When monoclinic ordered In$_{0.5}$Ga$_{0.5}$F$_2$ in C2/m is calculated with r2SCAN meta-GGA, the shortest Ga–F distance is 1.85 angstrom and the shortest In–F distance is 2.62 angstrom.
When orthorhombic La$_2$PtAuZn$_4$ in Amm2 is calculated with r2SCAN meta-GGA, the shortest Zn–Zn bond length is 2.60 angstrom, the shortest Pt–Zn distance is 2.72 angstrom, the shortest Au–Zn distance is 2.75 angstrom, the shortest La–Pt distance is 2.89 angstrom and the shortest La–Au distance is 2.96 angstrom.
We ran r2SCAN meta-GGA on orthorhombic Ba$_3$Au$_2$Zn$_3$ in Cmcm and found that its shortest Zn–Zn bond length is 2.60 angstrom, its shortest Au–Zn distance is 2.69 angstrom, its shortest Ba–Zn distance is 3.35 angstrom and its shortest Ba–Au distance is 3.40 angstrom.
When orthorhombic C$_{10}$H$_{16}$B$_2$Cl$_6$P$_2$ in Cmc2$_1$ is calculated with r²SCAN+rVV10, the shortest C–H distance is 1.08 angstrom, the shortest C–C bond length is 1.39 angstrom, the shortest C–P distance is 1.79 angstrom and the shortest B–Cl distance is 1.83 angstrom.
When monoclinic SrSnGeO$_5$ in C2/c is calculated with r2SCAN meta-GGA, the shortest Ge–O distance is 1.76 angstrom, the shortest Sn–O distance is 1.96 angstrom and the shortest Sr–O distance is 2.41 angstrom.
When Ca2Mg3Ga in Cm is calculated with r2SCAN meta-GGA, the shortest Mg–Ga distance is 2.72 angstrom, the shortest Ca–Ga distance is 3.20 angstrom and the shortest Ca–Mg distance is 3.31 angstrom.
When glauberite (Na$_2$Ca(SO$_4$)$_2$) is calculated with r2SCAN meta-GGA, the shortest S–O distance is 1.48 angstrom, the shortest Ca–O distance is 2.33 angstrom and the shortest Na–O distance is 2.33 angstrom.
When triclinic SnMoF$_6$ in P$\bar{1}$ is calculated with r²SCAN+U, the shortest Mo–F distance is 1.95 angstrom and the shortest Sn–F distance is 2.35 angstrom.
We ran r2SCAN meta-GGA on orthorhombic ZrTa$_3$ in Cmmm and found that its shortest Ta–Ta bond length is 2.81 angstrom and its shortest Zr–Zr bond length is 2.90 angstrom.
When monoclinic La$_2$Fe in C2/m is calculated with r2SCAN meta-GGA, the shortest Fe–Fe bond length is 2.36 angstrom and the shortest La–Fe distance is 3.02 angstrom.
When monoclinic IrAu$_5$Zn$_6$ in C2/m is calculated with r2SCAN meta-GGA, the shortest Ir–Zn distance is 2.64 angstrom and the shortest Au–Zn distance is 2.69 angstrom.
When tetragonal spinel FeCr$_2$O$_4$ is calculated with r²SCAN+U, the shortest Cr–O distance is 2.00 angstrom and the shortest Fe–O distance is 2.01 angstrom.
When tetragonal LaPt$_2$CuAl in I$\bar{4}$m2 is calculated with r2SCAN meta-GGA, the shortest Pt–Al distance is 2.54 angstrom, the shortest Pt–Cu distance is 2.54 angstrom and the shortest La–Pt distance is 3.17 angstrom.
We ran r2SCAN meta-GGA on orthorhombic Na$_2$InF$_5$ in Cmcm and found that its shortest In–F distance is 2.03 angstrom and its shortest Na–F distance is 2.20 angstrom.
When tetragonal Sc$_5$Rh$_4$Cu in P4/mmm is calculated with r2SCAN meta-GGA, the shortest Sc–Rh distance is 2.78 angstrom and the shortest Sc–Cu distance is 2.81 angstrom.
When orthorhombic YFeNi$_4$ in Cmmm is calculated with r2SCAN meta-GGA, the shortest Fe–Ni distance is 2.40 angstrom and the shortest Y–Ni distance is 2.78 angstrom.
When ReF6 in Pnma is calculated with r²SCAN+rVV10, the shortest Re–F distance is 1.83 angstrom.
We ran r2SCAN meta-GGA on monoclinic Pd$_4$BiAs in P2$_1$/m and found that its shortest Pd–As distance is 2.41 angstrom and its shortest Pd–Bi distance is 2.81 angstrom.
When monoclinic CsK$_2$Tl$_3$F$_6$ in C2/m is calculated with r2SCAN meta-GGA, the shortest Tl–F distance is 2.46 angstrom, the shortest K–F distance is 2.57 angstrom and the shortest Cs–F distance is 2.89 angstrom.
We ran r²SCAN+rVV10 on monoclinic Ag$_3$InCl$_8$ in C2/m and found that its shortest Ag–Cl distance is 2.46 angstrom and its shortest In–Cl distance is 2.51 angstrom.
We ran r2SCAN meta-GGA on Nb2V3Mn in R-3m and found that its shortest V–Mn distance is 2.47 angstrom and its shortest Nb–V distance is 2.88 angstrom.
When orthorhombic FeSn$_2$F$_{11}$ in Ibam is calculated with r²SCAN+U, the shortest Fe–F distance is 1.91 angstrom and the shortest Sn–F distance is 1.95 angstrom.
We ran r²SCAN+rVV10 on Sr2SnTe3 in Immm and found that its shortest Sn–Te distance is 3.23 angstrom and its shortest Sr–Te distance is 3.28 angstrom.
When monoclinic La$_3$AsS$_5$Br$_2$ in Cc is calculated with r²SCAN+rVV10, the shortest As–S distance is 2.26 angstrom, the shortest La–S distance is 2.82 angstrom and the shortest La–Br distance is 3.04 angstrom.